Simulation summary

Compound; Space group; Case; Method; Remark; Result
indium phosphide (InP); No. 216; Si_P at the P core of the perfect 60° dislocation, Burgers vector 1/2⟨110⟩, line along ⟨110⟩, glide plane (111), core structure: glide set, with a 5/7 ring and a single period, one defect per 16.7 Å of line; r2SCAN meta-GGA; not checked against measurements; transition level above the bulk valence band (0/-1, in the bulk) 0.08 eV
zinc oxide (ZnO); No. 186; N substituting for O at an a-type threading edge dislocation (TED), Burgers vector 1/3⟨11-20⟩, line along [0001], glide plane (1-100), core structure: 8 ring, one defect per 10.4 Å of line; r2SCAN meta-GGA; not checked against measurements; "transition level above the bulk valence band (+1/0, at the core) 0.23 eV; transition level above the bulk valence band (0/-1, at the core) 0.33 eV; transition level above the bulk valence band (0/-1, in the bulk) 0.63 eV"
Si; Fd-3m; Mn on Si's site at the perfect 60° dislocation, Burgers vector 1/2⟨110⟩, line along ⟨110⟩, glide plane (111), core structure: glide set, with a 5/7 ring and its core atoms paired along the line, one defect per 15.4 Å of line; r2SCAN meta-GGA; not checked against measurements; "transition level above the bulk valence band (+1/0, in the bulk) 0.17 eV; transition level above the bulk valence band (0/-1, in the bulk) 0.51 eV"
SiC; P63mc; Cl on C's site at the C core of the Frank partial of vacancy type, 4H polytype, Burgers vector 1/4[0001], line along ⟨11-20⟩, fault plane (0001), lowest core structure found, one defect per 12.3 Å of line; HSE06 on r2SCAN geometries; not checked against measurements; transition level above the bulk valence band (0/-1, in the bulk) 2.86 eV
GaAs; F-43m; interstitial H at the Ga core of the perfect 60° dislocation, Burgers vector 1/2⟨110⟩, line along ⟨110⟩, glide plane (111), core structure: glide set, with a 5/7 ring and a single period, one defect per 16.0 Å of line; r2SCAN meta-GGA; not checked against measurements; transition level above the bulk valence band (+1/-1, in the bulk) 0.70 eV
BN; No. 216; B-site Ni at a perfect (undissociated) screw dislocation, 1/2⟨110⟩ Burgers vector, ⟨110⟩ line direction, most stable core configuration found, defect spacing 10.2 Å along the line; r2SCAN meta-GGA; not checked against measurements; "transition level above the bulk valence band (0/-1, at the core) 2.27 eV; transition level above the bulk valence band (+1/0, in the bulk) 0.15 eV; transition level above the bulk valence band (0/-1, in the bulk) 2.45 eV; transition level above the bulk valence band (-1/-2, in the bulk) 4.43 eV"
aluminum arsenide (AlAs); No. 216; Mn_Al substitutional defect at a 30° Shockley partial with Al core, Burgers vector 1/6⟨112⟩, line along ⟨110⟩, glide plane (111), core structure: glide set, with its core atoms paired along the line, one defect per 16.1 Å of line; r2SCAN meta-GGA; not checked against measurements; "transition level above the bulk valence band (+1/0, in the bulk) 0.06 eV; transition level above the bulk valence band (0/-1, in the bulk) 0.38 eV"
BAs; No. 216; O interstitial at the As-core 90° Shockley partial dislocation, Burgers vector 1/6⟨112⟩, line along ⟨110⟩, glide plane (111), core structure: glide set, with the double-period reconstruction, one defect per 13.5 Å of line; HSE06 on r2SCAN geometries; "not checked against measurements; includes the potential of a charged line, which depends on the cell"; transition level above the bulk valence band (0/-2, at the core) 0.83 eV